First-principles data

- N vacancy with extra O near the Si3N4/SiO2 interface, 0.7 Å from interface 1 on the amorphous Si3N4 side: DFT-HSE06 (remark: one site in one model; shallow levels aren't counted) stable charge state at the a-Si3N4 VBM 1 e, stable defect charge for the Fermi level at the bottom of the conduction band of amorphous Si3N4 -1 e
- single Pt atom adsorbed on the Cu(100) surface at a biaxial tensile strain of 3%: RPBE (remark: the same calculation in r2SCAN+rVV10 missed its lab check on metal adatoms) adsorption energy relative to the free atom (negative = bound) -4.464 eV
- B interstitial at the Si-terminated NiSi2(111)–N-terminated TiN(111) coincidence interphase boundary, solute coverage 1 atom per 0.88 nm², 7:12 coincidence cell, 10.9° rotation, TiN strained -2.8% and -2.8%: DFT-PBEsol (remark: the same calculation in r2SCAN missed its lab check; an idealized interface, with no sites tried inside the TiN; the conductor would break within itself first; the fracture surfaces are metastable) Rice-Wang change in work of separation per solute atom, solute on the NiSi2 fracture surface (negative if embrittling) 0.92 eV
- bare AlN(10-10), surface Al atom (bonded to 3 N, and to O of the adsorbate; level with the adsorbate-free surface's top heavy atom; Al-N 1.78 to 1.91 Å, Al-adsorbate O 1.82 Å) beside intact adsorbed Mo(CO)6, coverage 1.08 per nm²: r2SCAN ΔSCF on r2SCAN+rVV10 geometries (remark: its lab check passed, but had no case like this; its calibration, in a metal, may not carry over; a bond of the surface opens) Al 2p3/2 BE (vs. E_vac of the adsorbate-free surface, one-point calibration to experiment) 77.59 eV
- alpha-SnO (P4/nmm), substitutional N on the O site adjacent to substitutional F on the O site, charge 0, atom: F with 4 Sn at 2.30 to 2.44 Å, 3 O at 2.57 to 2.64 Å and 1 N at 2.75 Å, part of the defect: HSE06 ΔSCF on r2SCAN geometries (remark: such values missed their lab check, which had only other elements) F 1s binding energy minus that of fluorine substituting for oxygen in charge state +1 -0.24 eV
- beta-Ga2O3, O monovacancy adjacent to substitutional Sn on the Ga site, Ga site with 6 O at avg. 2.00 Å and O site with 4 Ga at avg. 2.01 Å, spin moment 1 μB for charge +2 and 0 μB for charge +1, metastable state at charges +2 and +1: DFT-HSE06 (remark: one charge is never the lowest (negative U); the pair isn't bound at some charges; from an extrapolated curve; such barriers missed their lab check, and real ones can be far lower) classical activation energy for electron capture at charge +2, from the CC diagram 0.09 eV
- gaseous CHF2CH2, name: 2,2-difluoroethyl radical: G0W0@ωB97X-D3(BJ)//ωB97X-D3(BJ) (remark: not checked against measurements) binding energy of occupied level 1 counted down from the HOMO, degenerate levels counted once 10.3 eV, binding energy of occupied level 2 counted down from the HOMO, degenerate levels counted once 13.3 eV, binding energy of occupied level 3 counted down from the HOMO, degenerate levels counted once 14.8 eV, binding energy of occupied level 4 counted down from the HOMO, degenerate levels counted once 15.0 eV, binding energy of occupied level 5 counted down from the HOMO, degenerate levels counted once 15.5 eV, binding energy of occupied level 6 counted down from the HOMO, degenerate levels counted once 16.0 eV
- bare Al(111) slab, C atom (in C5H5Co; bonded to H, 2 C and Co; one of 5 alike) of the adsorbed product of the step Co(C5H5)(CO)* → Co(C5H5)* + CO* (earlier: CoCp(CO)2 dissociates at its bond to CO), adsorption density 0.91 nm⁻²: PBEsol ΔSCF on r2SCAN+rVV10 geometries (remark: not checked against measurements; the product may have lower forms) core-level C 1s binding-energy shift (relative to C bonded to H, 2 C and Co in gaseous CoCp(CO)2, after adding the adsorbate-free surface's work function) -2.31 eV
- zinc-blende GaAs (F-43m), N on As's site next to Zn on Ga's site, charge -1, atom: Zn with 1 N at 2.12 Å and 3 As at 2.51 Å, part of the defect: DFT-r2SCAN ground-state q_Bader(Zn) 0.73 e
- BeO (P6_3mc), wurtzite, uniaxial tension along [10-10], all other stress components relaxed: DFT-PBEsol (remark: not checked against measurements) ε_eng at peak tensile stress 15 %
- Cl_O-doped rutile-type GeO2 (P42/mnm) at 1.04% O-site occupancy (7.5×10^20 cm^-3), non-SOC calculation, ordered array of neutral impurities, host at its undoped r2SCAN lattice constants: TASK on r2SCAN geometries (remark: the same calculation in HSE06 missed its lab check) εF − εv 4.168 eV, absorption-edge blueshift 0.947 eV, electron optical mass 0.439 mₑ, bare plasma frequency ωp 1.53 eV
- α-cristobalite SiO2(101) surface with 4.9 single silanol groups/nm², reaction O-ZrI3* + H2O → O-ZrI2(OH)* + HI (co-reactant's ligand exchange; following O-H* + ZrI4 → O-ZrI3* + HI; the grafted Zr is bonded to one O and one OH of the surface), simulation box cross-sectional area: 1.63 nm2: transition-state theory on HSE06-D3(BJ)//r2SCAN+rVV10 with a ωB97M-V cluster correction (remark: r2SCAN+rVV10 missed its lab check on barriers) base-10 logarithm of the forward reaction rate constant (s⁻¹) from the adsorbed complex at 400 °C 3.9
- Pd (Fm-3m), I in an interstitial position, minimum-energy I site, 10 Pd in the coordination shell, Pd dislodged from host lattice sites, I2 as source gas: DFT-r2SCAN (remark: not checked against measurements; run without spin, though r2SCAN would give the crystal moments; the small cell strains the interstitial, raising its energy) solution energy E_sol excluding zero-point energy 4.17 eV, ZPE-corrected solution energy 4.19 eV
- SiBCN (amorphous, 8 at% H, model formula Si28B24N54C8H10), reaction B-N + HBr → B-Br + H-N of one molecule with one B-N bond, averaged over 2 representative bonds: PBE0-D3(BJ) on r2SCAN+rVV10 geometries (remark: barely checked against measurements; the glass is a bond-switching model; this glass's gap and easiest reactions may be those of defects; probably about 0.2 eV too low, to judge by coupled cluster on molecules; many such bonds gave no path; the molecule may have easier ways to react; at some sites the attacked bond doesn't fully break) energy of the activated complex relative to the free gas and the bare glass 2.02 eV, transition-state energy above the molecule's lowest state beside the bond 1.51 eV
- BAs (F-43m), (110)[1-10] shear loading, all other σij = 0: RPBE true shear stress τ at γ = 1.4% 1.41 GPa, true shear stress τ at γ = 3.5% 3.50 GPa, true shear stress τ at γ = 7% 6.92 GPa, true shear stress τ at γ = 10.5% 10.2 GPa, true shear stress τ at γ = 14% 13.2 GPa, true shear stress τ at γ = 17.5% 15.6 GPa
- aqueous conversion of [Hf(C5H9NO2)(OH)4(H2O)] (octahedral, singlet, ligand bound by 1 carboxyl O, protonated at amine N) to [Hf(C5H8NO2)(OH)3(H2O)] (octahedral, singlet, ligand bound by 1 amine N and 1 carboxyl O), balanced by liquid water; ligand, in any protonation state: L-prolinate: LC-ωPBE-D3(BJ)/SMD//B3LYP-D4 with no outer waters (remark: not checked against measurements) Gibbs energy change under standard-state conditions at 25 °C -16.3 kJ/mol
- wurtzite GaN alloyed with Be and Hf at 4.17% and 4.17% of the cation sites, respectively, stress-free, Ga44Be2Hf2N48 SQS supercell, one configuration: DFT-r2SCAN (remark: not checked against measurements) static relative permittivity εr normal to c at constant strain 9.87, static dielectric constant along c at fixed strain 11.04
- ClF3 on C-type (bixbyite) In2O3(111) after fluorination to 3.4 bridging F per square nanometre, adsorbed as the whole molecule, 0.56 per square nanometre: r2SCAN+rVV10 (remark: partly dissociated, with a bond stretched by over 18%; at best metastable, as a reacted form is lower in r2SCAN+rVV10) slab deformation energy 0.43 eV, adsorbate deformation energy 0.94 eV, interaction energy of the deformed adsorbate and surface -2.87 eV, E_ads,nl (nonlocal dispersion part of the adsorption energy) -0.25 eV, ΔZPVE upon adsorption 0.02 eV, maximum harmonic frequency of the adsorbate 653 cm⁻¹
- amorphous indium gallium zinc oxide with an atomic ratio of In:Ga:Zn = 2:3:1, O atom (bonded to 1 In and 2 Ga; 3.21 Å from the defect) at an O vacancy (charge +2; the missing O was bonded to 2 Ga and 1 Zn; nearest metals Ga at 2.0 Å, Zn at 2.1 Å, Zn at 2.7 Å, Ga at 3.2 Å and Ga at 3.2 Å): HSE06 on r2SCAN geometries (remark: such values missed their lab check; a learned potential made the glass; includes a lasting rearrangement of the glass) ¹⁷O NMR quadrupolar coupling parameter C_Q 6.00 MHz
- Ta(CH3)2(NH2)Cl2(ads) → Ta(CH3)2(NH)Cl2(ads) + H(ads) on ε-TaN(10-11) (N termination): RPBE//rev-vdW-DF2 (remark: a bond is so stretched that an adsorbate may be little more than its pieces; the barrier may be far too high, as the path may not begin at the reactant's lowest pose) activation barrier relative to the adsorbed reactant 1.18 eV
- AlHF adsorbed on Al-terminated NiAl(100): rev-vdW-DF2 net atoms-in-molecules (AIM) charge of the adsorbate -0.67 e, work-function difference between the surface with and without the adsorbate, one adsorbate per 1.0 nm² 0.79 eV, maximum harmonic vibrational wavenumber of the adsorbate 1487 cm⁻¹
- the aqueous cleavage of the Si-Si bond of SiF2-Si on an edge of a ten-atom cage cut from silicon and capped with H, as on a (100) face (a cluster model of silicon) by water (helped by H3PO4), 3 further explicit waters, etchant at 1 mol/L, an alternative to the lowest path found, associative path: PBE0-D3(BJ)/SMD//B3LYP-D4 (remark: this method missed its lab check) overall free-energy barrier ΔG‡ (25 °C, largest climb from the reactants or any earlier minimum) 80.6 kJ/mol
- baddeleyite-type HfO2, substitutional Zr on the Hf site adjacent to substitutional Lu on the Hf site, charge -1, atom: Zr with 7 O at 2.00 to 2.28 Å, part of the defect: r2SCAN ΔSCF (remark: such values missed their lab check, which had only other elements) Zr 3d binding energy minus that of zirconium substituting for hafnium in charge state 0 -0.28 eV, initial-state contribution to the Zr 3d core-level shift relative to substitutional Zr on the Hf site in charge state 0 -0.32 eV, core-hole screening contribution to the Zr 3d binding-energy shift with respect to substitutional Zr_Hf with charge 0 0.04 eV
- β-Si3N4(0001) covered with NH2 (6.0 nm⁻²) and NH (6.0 nm⁻²), band of the rock of NH2 bonded to Hf (one mode per cell) at the reacting site before the step N-H* + N-Hf(NH2)3* → (N)2Hf(NH2)2* + NH3 (earlier: HfCl4 binds at N-H and loses Cl as HCl, then NH3 replaces the grafted group's Cl with NH2, releasing HCl (three times)), computational cell 1.5 nm² in area: r2SCAN+rVV10 (remark: less sure, as it couples to atoms that were held) band composition (share of the assigned motion) 61 %